Task: estimate the DFT-PBEsol result for a 2D slab of H4MgCdO4 (under an in-plane biaxial strain of +4%).
Answer: energy relative to the unstrained cell 13.12 meV/atom and mean in-plane stress, positive in tension 2.779 N/m

Q: What does DFT (LDA) give for zinc-blende BeS (-1.5% uniaxial deformation along [001])?
A: The energy relative to the unstrained cell is 1.343 meV/atom and the uniaxial stress, positive in tension is -1.883 GPa.

Q: What does Stillinger-Weber (force field) give for wurtzite GaN (#186) (+2% uniaxial deformation along [1-100])?
A: The energy relative to the unstrained cell is 4.007 meV/atom and the uniaxial stress, positive in tension is 5.682 GPa.

Task: estimate the PET-MAD-S 1.6+D3(BJ) (machine-learned potential) result for Sb2STe2 (#156) ((0001) biaxial strain, ε = -3.6%).
Answer: energy relative to the unstrained cell 18.59 meV/atom and mean in-plane stress, positive in tension -2.829 GPa

Task: estimate the SevenNet-0 (machine-learned potential) result for Mg5Cd3S8 (#81) (+1% axial strain along [100] at fixed cross-section).
Answer: energy relative to the unstrained cell 0.513 meV/atom and uniaxial stress, positive in tension 0.676 GPa

Q: What does DFT-PBE give for SrCu2O2 (#141) ((001) biaxial strain, ε∥ = +1.6%, ε⊥ = 0)?
A: The energy relative to the unstrained cell is 2.672 meV/atom and the mean in-plane stress, positive in tension is 1.931 GPa.

Q: What does rigid-ion Morse (force field) give for SnGeO4 (#65) ((001) biaxial strain, ε = +2%)?
A: The energy relative to the unstrained cell is 11.98 meV/atom and the mean in-plane stress, positive in tension is 8.716 GPa.

Q: What does SevenNet-0 (machine-learned potential) give for MgCdZn2O4 (#160) ((0001) biaxial strain, ε = -1.5%)?
A: The energy relative to the unstrained cell is 3.571 meV/atom and the mean in-plane stress, positive in tension is -2.869 GPa.

Q: What does WC give for GaAl3O6 (#146) (-3% axial strain along [0001] at fixed cross-section) (remark: doubtful: it includes the strain energy of another functional's geometry)?
A: The energy relative to the unstrained cell is 5.891 meV/atom.

Q: What does DFT-PBE give for Zr3Ge3N8 (#44) (+1% uniaxial deformation along [001])?
A: The energy relative to the unstrained cell is 0.550 meV/atom and the uniaxial stress, positive in tension is 1.546 GPa.

Task: estimate the WC result for ZrNbN2 (#141) ((001) biaxial strain, ε = +2%) (remark: doubtful: it includes the strain energy of another functional's geometry).
Answer: energy relative to the unstrained cell 6.548 meV/atom

Q: What does PET-MAD-S 1.6 (machine-learned potential) give for In3GaN4 (#12) ((001) biaxial strain, ε∥ = +1.6%, ε⊥ = 0)?
A: The energy relative to the unstrained cell is 8.397 meV/atom and the mean in-plane stress, positive in tension is 6.780 GPa.

Task: estimate the PET-MAD-S 1.6 (machine-learned potential) result for Y3Ti3Al2C2 (P4mm) (+4.5% biaxial strain in the (100) plane, other dimensions held).
Answer: energy relative to the unstrained cell 51.13 meV/atom and mean in-plane stress, positive in tension 8.422 GPa

Q: What does DFT-PBEsol give for SrBiO3 (#14) ((001) biaxial strain, ε∥ = +4.5%, ε⊥ = 0)?
A: The energy relative to the unstrained cell is 48.49 meV/atom and the mean in-plane stress, positive in tension is 10.41 GPa.

Task: estimate the DFT (LDA) result for NbW2MoSi8 (P2/m) (+1.5% biaxial strain in the (010) plane) (remark: doubtful).
Answer: energy relative to the unstrained cell 7.877 meV/atom

Q: What does CHGNet 0.3.0 (machine-learned potential) give for SnS2 (#227) ((001) biaxial strain, ε = +1%)?
A: The energy relative to the unstrained cell is 0.415 meV/atom and the mean in-plane stress, positive in tension is 0.241 GPa.